compound; symmetry; system; theory; remark; result
amorphous mixed oxide of indium, gallium and zinc in the atomic proportions 2:3:1; -; "O atom (bonded to 2 In and 1 Ga; 3.16 Å from the defect) at an O vacancy holding two H (charge +2; as one H on metal and a hydroxyl; the missing O was bonded to 2 In and 1 Ga; nearest metals Ga at 1.8 Å, In at 2.1 Å, In at 2.5 Å, Ga at 2.9 Å and Zn at 3.1 Å)"; r2SCAN; "not checked against measurements; a learned potential made the glass; without the cell's charged background, about 0.2 eV higher per unit of positive charge; with the core hole its sign may differ"; "initial-state O 1s binding energy relative to the average for oxygen in the defect-free film 0.02 eV; initial-state contribution to the O 1s binding energy shift, referenced to the same atom with no defect present 0.27 eV"
loss of one I atom from adsorbed CH₂ICH to the W(110) surface, leaving CH₂CH* and I*; -; -; rev-vdW-DF2; "this method missed its lab check; the saddle is mainly another motion than the bond's breaking"; activation barrier relative to the adsorbed reactant 0.01 eV
Pd2Si; P-62m; Be on Pd's site, the lowest of the inequivalent sites, rich limits set by the pure elements or spontaneous vacancies, ignoring other compounds; RPBE on r2SCAN geometries; not checked against measurements; "defect formation energy of dissolved Be, Pd-rich chemical potentials, bulk Be reference 1.00 eV; defect formation energy of dissolved Be, Si-rich chemical potentials, bulk Be reference 0.01 eV"
2H-MoS₂ (space group P63/mmc) with As replacing 1.56% of the S atoms (5.8×10²⁰ cm⁻³); -; layered crystal in bulk form, neutral dopant superlattice, r2SCAN+rVV10 cell parameters of the undoped host, SOC excluded; TASK on r2SCAN+rVV10 geometries; the same calculation in HSE06 missed its lab check; "rigid-band optical effective mass of the undoped host along the c axis at the same hole density 1.05 mₑ; optical effective mass perpendicular to the c axis of the undoped host in the rigid-band approximation at the same hole concentration 0.727 mₑ"
H-terminated Si(110) (one H per surface Si atom); -; etch step (*Si)(*SiH)2Si(NH2) + HCl(g) → (*Si)(*SiH)SiCl(NH2) + *SiH2 (HCl breaking the Si-Si chain bond), 1.25 nm² supercell; HSE06-D3(BJ)//r2SCAN+rVV10 with a ωB97M-V cluster correction; r2SCAN+rVV10 missed its lab check on barriers; "E_act (adsorbed reactants → TS) 1.70 eV; transition state energy ETS referenced to the free reactants 1.38 eV; backward barrier 0.57 eV"
uncovered (110) surface of SnO₂ in the rutile structure; -; ligand transfer O* + NbF5 → O-NbF4* + F*, which hands F to a top Sn atom (originally bonded to 5 O), surface unit cell of 1.29 nm²; HSE06-D3(BJ)//r2SCAN+rVV10; "not checked against measurements; sensitive to the slab's thickness; the ligand ends on another atom"; reaction energy with the separated reactants as the zero of energy -2.91 eV
Ru; P6₃/mmc; W_Ru + C_i defect complex, 96-site supercell, pair separation 4.54 Å, 1 common host neighbor, C coordinated by 6 Ru; r2SCAN; -; "change in relaxation volume upon pair formation 0.0 Å3; maximum host-atom displacement 0.12 angstrom; W Bader charge 0.88 e; closest W-Ru contact 2.60 angstrom; distance of the tungsten atom from its nominal lattice position 0.04 angstrom; C Bader charge -0.84 e"
HfSiO₄; I4₁/amd; cobalt incorporated on the hafnium sublattice (Co_Hf), charge +1, spin 3, about C1 symmetry, nucleus: Co with 5 O at 1.93 to 2.13 Å, part of the defect and with the most spin; HSE06; "transition-metal guests' couplings missed their lab check; a lower, rearranged state exists; the ground state is unsure; the orbital term is left out, and may be large"; "one-third of the trace of the ⁵⁹Co hyperfine tensor -117 MHz; ⁵⁹Co dipolar hyperfine term A_dip (A∥ = A_iso + 2A_dip) 29.5 MHz"
monoanion [Zr(C₆H₅O₇)(OH)₂(H₂O)₂]⁻ in water solution; -; "capped octahedral, singlet, ligand bound by 1 alcohol O and 2 carboxyl O, protonated at carboxyl O; ligand, in any protonation state: citrate"; B3LYP-D4/C-PCM with no outer waters; -; longest Zr–OH2 bond length 2.360 angstrom
SiH₃SiH₂–H bond-breaking step Si₂H₆* → SiH₃SiH₂* + H* on Si-terminated NbSi₂(101̄2) with 3.9 N(CH₃)₂ nm⁻² preadsorbed; -; 1.53 nm² surface supercell; harmonic transition-state theory on RPBE//rev-vdW-DF2; "the layer rearranges into a higher form than its reference, and a lower one may exist; an adsorbed state may be short-lived; the reactant is unbound in this method, so this means little"; "lg(k_fwd/s⁻¹) at 200 °C 12.9; lg(k_fwd/s⁻¹) at 300 °C 13.0; lg(k_fwd/s⁻¹) at 400 °C 13.0"
amorphous In-Ga-Zn oxide (In:Ga:Zn = 10:1:1); -; "In atom (bonded to 5 O; to 6 O without the defect; 3.04 Å from the defect) at interstitial H (charge -1; as a hydroxyl; nearest metals Ga at 2.7 Å, Zn at 2.7 Å, In at 2.8 Å, In at 3.0 Å and In at 3.2 Å)"; HSE06 on r2SCAN geometries; "such values missed their lab check, which had only other elements; a learned potential made the glass; it may ionize in a larger cell; metals trap two of the electrons, and in HSE06 such forms are almost never as stable as charge +1; includes a lasting rearrangement of the glass; the sign means little, as η is near 1"; ¹¹⁵In nuclear quadrupole coupling constant (C_Q) 195 MHz
adsorbate-free hexagonal La₂O₃(0001); -; N atom (bonded to 2 C, and to La of the surface) of intact adsorbed pyridine, adsorbed at a surface density of 0.83 × 10¹⁴ per cm²; r2SCAN on r2SCAN+rVV10 geometries; -; atoms-in-molecules (AIM) charge on N in the ground state -1.31 e
adsorbed MoI₄ on Mo(110) with preadsorbed I at 5.3 atoms/nm²; -; 1.12 nm² surface supercell; rev-vdW-DF2; "this method missed its lab check on clean surfaces; an adsorbed state may be short-lived"; binding energy to the surface (negative if bound) -0.58 eV
Sr,Nb:HfO₂, orthorhombic Pbcn, 6.25% Sr + 12.5% Nb on cation sites; -; cell and ions relaxed to zero stress, single Hf₂₆Nb₄Sr₂O₆₄ SQS cell; r2SCAN+rVV10; -; "effective coordination number of Nb 5.5; mean bond distance of Nb to its bonded neighbours 1.984 angstrom; effective coordination number of Hf 5.8; mean bond distance of Hf to its bonded neighbours 2.085 angstrom; effective coordination number of Sr 6.7; mean bond distance of Sr to its bonded neighbours 2.438 angstrom"
amorphous Ga-Zn oxide (Ga:Zn = 5:1); -; nearest metal to an H on metal at an O vacancy holding two H (charge 0); r2SCAN; "such values missed their lab check; a learned potential made the glass; some sites include a lasting rearrangement of the glass"; "mean absolute ⁷¹Ga NQCC (C_Q) across 16 sites where that atom is Ga 19.6 MHz; lowest absolute value of e²qQ/h (C_Q) for ⁷¹Ga among 16 such sites occupied by gallium 9.8 MHz; upper end of the range of unsigned ⁷¹Ga quadrupole couplings C_Q at 16 such gallium sites 28.7 MHz; 1σ spread in the absolute ⁷¹Ga quadrupole coupling constant C_Q across 16 sites where the atom is Ga 6.1 MHz; mean ⁷¹Ga NQCC magnitude C_Q, averaged over the 6 sites bonded to 3 O and 1 H 20.6 MHz; mean ⁷¹Ga NQCC magnitude C_Q, averaged over the 3 sites bonded to 3 O and 2 H 19.0 MHz"
HfO2/SiO2 on Si0.75Ge0.25(001) strained to Si; -; "Ge atom (bonded to 2 Si at 2.33 to 2.35 Å, 1 Ge at 2.42 Å and 1 Sb at 2.60 Å; bonded to the added Sb; 1.9 Å into the Si0.75Ge0.25 from the Si0.75Ge0.25/SiO2 interface at the channel's lower face) at a Si dangling bond (backed by two Ge and one Si) with Sb in place of the Si (charge 0; 0.2 Å into the Si0.75Ge0.25 from the Si0.75Ge0.25/SiO2 interface at the channel's lower face) in a stack"; r2SCAN ΔSCF on HSE06 geometries; "atoms' shifts narrowly missed their lab check; one small model of the interface; the alloy is an ordered stand-in"; Ge 2p core-level shift (CLS) referenced to the same atom in the defect-free cell 0.06 eV
Mn_i in amorphous Al₂O₃; -; for q = 0, averaged over cells with only the lowest-energy site of each counted; r2SCAN+rVV10 on r2SCAN geometries; "not checked against measurements; a learned potential made the glass; an electronic state is unsure"; "E_sol vs. bulk Mn 2.32 eV; solution energy relative to an isolated Mn atom -1.13 eV"
O vacancy with added N near the interface of orthorhombic Hf₀.₅Zr₀.₅O₂(100) on amorphous Al₂O₃; -; 0.7 Å deep in a-Al₂O₃, measured from interface 1; r2SCAN; "one site in one model; not checked against measurements"; "energy released on binding a free N atom, with the defect in charge state 0 both before and after 5.99 eV; binding energy (positive if bound) relative to a free N atom (Fermi level at the CBM of orthorhombic Hf0.5Zr0.5O2) 8.70 eV"
gaseous Mo(CO)3(PF3); -; name: tricarbonyl(trifluorophosphine)molybdenum; binary-encounter-Bethe (BEB) theory on G0W0 levels//ωB97X-D3(BJ); not checked against measurements; "total electron ionization cross section at 10 eV 0.762 Å²; total electron ionization cross section at 12 eV 1.69 Å²; total electron ionization cross section at 15 eV 3.02 Å²; total electron ionization cross section at 20 eV 6.64 Å²; total electron ionization cross section at 30 eV 12.9 Å²; total electron ionization cross section at 50 eV 18.7 Å²"
cobalt silicide CoSi₂; Fm3̄m; decohesion at a (111) layer of gallium atoms substituting for silicon, fluorite prototype, 2.05 Ga/nm² or 1 per 4 primitive cells in the plane, uncharged cell, cleavage between planes with d = 1.53 Å, Si outermost on both fracture surfaces; r2SCAN+rVV10 on r2SCAN geometries; not checked against measurements; "change in work of separation per Ga solute atom vs. the undoped crystal, without surface relaxation -0.40 eV; maximum traction under rigid separation (estimated at the r2SCAN peak-traction opening) 29.8 GPa; relative change in maximum cleavage stress with respect to the pristine crystal, estimated at the separation where the r²SCAN traction peaks -6.5 %"
HF cleavage of Si-C in SiF₃-C₂H₅(aq), a cluster model of a low-κ film as made or after plasma; -; extra explicit waters: 3, etchant: 1 M, mechanism: associative; ωB97M-V/SMD//B3LYP-D4; this method missed its lab check; "overall free-energy barrier ΔG‡ (25 °C, largest climb from the reactants or any earlier minimum) 136.5 kJ mol⁻¹; lg(k/s⁻¹) per bond from Eyring theory at 25 °C and c(etchant) = 1 mol/L -11.1; decimal logarithm of the second-order Eyring rate coefficient per bond in dm³ mol⁻¹ s⁻¹ at 25 °C and infinite dilution -11.1"
interstitial Sn atom in hydrogenated amorphous carbon (a-C:H) containing 36 at.% H; -; for q = +2, averaged over cells with only the lowest-energy site of each counted; r2SCAN; "this method missed its lab check; the glass is a bond-switching model; charge or spin leaves the guest in some cells"; first-neighbour distance of the Sn atom 2.17 angstrom
Al diffusion in bulk fcc Ir; -; -; RPBE; the same calculation in r2SCAN missed its lab check; "energy difference between substitutional Al and the most stable state of Al there 0.00 eV; excess energy of the Al_Ir–V_Ir defect complex over the most favorable Al state there 1.52 eV"
initially bare β-Si₃N₄(101̄0) surface at an adsorbed H coverage of 9.1 nm⁻²; -; surface unit cell of 1.32 nm²; RPBE//r2SCAN+rVV10; a rebuilt layer, which a real surface needn't reach; E_vac(modified) − E_vac(unmodified), each relative to the potential deep in the slab -1.28 eV
H-terminated Ge(001)-(2×1); -; reaction GeH3(g) + H* → GeH4(g) (abstraction by a radical) at a surface Sn atom next to Ge, surface cell area 2.56 nm²; HSE06-D3(BJ)//r2SCAN+rVV10 with a CCSD(T) cluster correction; not checked against measurements; "energy of the separated products relative to the separated reactants -0.91 eV; reaction energy to the adsorbed product state, referenced to the separated reactants, before desorption -1.11 eV; desorption energy of the gaseous product 0.20 eV"
clean silver (111) surface; -; ordered monolayer of the carboxylic acid C13H23F3O2 (R-COOH → RCOO* + ½ H2, R = 12,12,12-trifluorododecyl), areal density 4.63 nm⁻², 1-molecule supercell; rev-vdW-DF2; "this kind of calculation missed its lab check; such tilts were far too large"; chain tilt angle from the surface normal 37 deg
rutile TiO2 with 1 Be for Ti and 2 Sb for Ti in 16 formula units; -; lowest arrangement found, stress-free, space group P1; LDA; "not checked against measurements; the rutile cell is partly reconstructed; the rutile cell can't hold a distortion that may lower it"; calculated energy gap 1.97 eV
HfO2; Pca21; N on O's site, on the O site with 3 Hf neighbours at a mean 2.10 Å, net spin 0 μB at charge +3 and 1 μB at charge +2; r2SCAN; "it has rearranged away from the named sites; such energies were too low in their lab check"; "Eem for electron capture at q = +3 (vertical, if radiative) 0.54 eV; vertical hole photoionization energy of the defect in charge state +3 4.40 eV"
hafnium zirconium oxide HfZrO₄; Pc; vacancy-tungsten pair (V_O–W_Hf), polar orthorhombic phase, Hf and Zr in alternate (001) planes, charge -1, spin 1/2, on the O site with 1 Hf and 2 Zr at a mean 2.11 Å, about C1 symmetry, nucleus: Zr with 6 O at 2.15 to 2.40 Å and 1 W at 2.81 Å, 2.81 Å from the atom with the most spin; DD-PBE0 on HSE06 geometries; "this charge is never the stable one; the ground state is unsure"; net spin within the atom's Voronoi cell -0.033 electrons
SiO2 on Si(001); -; "O atom (bonded to 2 Si at 1.61 to 1.62 Å with an angle of 138°; 3.8 Å from the defect's centre; 0.3 Å into the Si from the interface) at C on Si's site with added H (charge 0; spin moment 1 μB; 3.7 Å into the Si from the interface) in a stack"; PBEsol ΔSCF on HSE06 geometries; "atoms' shifts narrowly missed their lab check; one small model of the interface; the mean of any spin-split line"; O 1s core-level shift (CLS) referenced to the same atom in the defect-free cell -0.04 eV
gas-phase protolysis WHCp2F + HF → WCp2F2 + H2; -; -; PW6B95-D3(BJ)//ωB97X-D3(BJ); the same calculation in ωB97M-V missed its lab check on transition metals' reaction enthalpies; heat of reaction ΔH at 298 K -34.0 kJ mol⁻¹
aqueous cleavage of the Si-Si bond of SiH₃-SiH₃ (a cluster model of silicon) by F⁻; -; no extra explicit H2O, [etchant] = 1 M, associative mechanism; PBE0-D3(BJ)/SMD//B3LYP-D4; "this method missed its lab check; no saddle was found, so a constrained structure stands in for it; in ωB97M-V/SMD it lies below a neighboring minimum, so is no barrier from that side; with so few waters the separated reactants lie too high, so the etchant seems too reactive"; free energy of the second transition state (Si–Si bond breaking) with respect to the isolated reactants at 25 °C 18.9 kJ mol⁻¹